Simulation summary

rev-vdW-DF2 predicts that Te3I (P4/nmm) has a mass per unit volume of 5.98 g/cc and an electronic DOS g(EF) of 0.717 per eV per atom. r2SCAN gives half-Heusler NbCoSb a mass per unit volume of 8.64 g/cc, an energy above the convex hull of competing phases of 159 meV per atom, an E_coh of 4.76 eV atom⁻¹ and an electronic DOS g(EF) of 1.14 per eV per atom. In experiments on it, the density is 8.866 g/cm³ (half-Heusler, polycrystal, from lattice constant, hot pressed at 1100 C, X-ray density). r2SCAN+rVV10 predicts that zinc monoxide (P4/nmm) has a mass per unit volume of 6.12 g/cc, an energy above the convex hull of competing phases of 332 meV per atom and an E_coh of 3.60 eV atom⁻¹. Experimentally, ZnO (P63mc) has a cohesive energy of 3.78 eV per atom (printed per chemical bond, four bonds per atom pair). Experimentally, ZnO (hexagonal, P63mc) has a density of 5.66 g/cm³. optB86b-vdW gives YCBr (C2/m) a mass per unit volume of 4.68 g/cc and an electronic DOS g(EF) of 0.28 per eV per atom. r2SCAN predicts that beta-magnesium molybdate has a mass per unit volume of 3.81 g/cc, an energy above the convex hull of competing phases of -46 meV per atom and an E_coh of 5.61 eV atom⁻¹. PBE predicts that Li2BaLaGe3 (Cmcm) has a mass per unit volume of 4.99 g/cc, an E_coh of 3.53 eV atom⁻¹ and an electronic DOS g(EF) of 0.30 per eV per atom. r2SCAN gives matlockite-type SrBrF (P4/nmm) a mass per unit volume of 4.70 g/cc and an E_coh of 4.72 eV atom⁻¹. r2SCAN gives ordered CaTe0.5S0.5 (R-3m) a mass per unit volume of 3.62 g/cc, an energy above the convex hull of competing phases of 53 meV per atom and an E_coh of 4.49 eV atom⁻¹. r2SCAN predicts that CaNiGe (Pnma) has a mass per unit volume of 4.79 g/cc, an E_coh of 4.11 eV atom⁻¹ and an electronic DOS g(EF) of 0.46 per eV per atom. r2SCAN gives KSnF3 (Pnma) a mass per unit volume of 3.74 g/cc, an energy above the convex hull of competing phases of 48 meV per atom and an E_coh of 4.01 eV atom⁻¹. r2SCAN+rVV10 predicts that Ca2CdN2 (I4/mmm) has a mass per unit volume of 4.33 g/cc, an energy above the convex hull of competing phases of 0 meV per atom and an E_coh of 3.80 eV atom⁻¹. r2SCAN predicts that ErFe2B2 (I4/mmm) has a mass per unit volume of 8.81 g/cc, an energy above the convex hull of competing phases of 35 meV per atom and an electronic DOS g(EF) of 0.29 per eV per atom. r2SCAN predicts that monosodium cyanamide (Pbcm) has a mass per unit volume of 1.84 g/cc, an energy above the convex hull of competing phases of 41 meV per atom and an E_coh of 4.47 eV atom⁻¹. LDA gives B33 ZrAl a mass per unit volume of 5.23 g/cc and an electronic DOS g(EF) of 0.69 per eV per atom. When it is measured, the density is 5.022 g/cm³ (X-ray density). PBE predicts that CaTaB4 (P6/mmm) has a mass per unit volume of 7.02 g/cc, an energy above the convex hull of competing phases of -25 meV per atom, an E_coh of 6.39 eV atom⁻¹ and an electronic DOS g(EF) of 0.31 per eV per atom. r2SCAN gives RaPtSi (P213) a mass per unit volume of 9.61 g/cc, an energy above the convex hull of competing phases of -185 meV per atom, an E_coh of 4.88 eV atom⁻¹ and an electronic DOS g(EF) of 0.21 per eV per atom.